{"compound": "MoZrTi₂C₄", "space_group": "No. 47", "method": "DFT-r2SCAN", "volume [Å³ per atom]": 11}
{"compound": "Mg₆SeSTe₄", "space_group": "No. 12", "method": "DFT-PBEsol", "volume [Å³ per atom]": 23}